Calculated properties

| compound | functional | metal–substrate distance [angstrom] |
|---|---|---|
| CuZn(110) on a Sr-terminated SrZrO3(101) (orthorhombic perovskite structure) substrate | r2SCAN+rVV10 | 2.56 |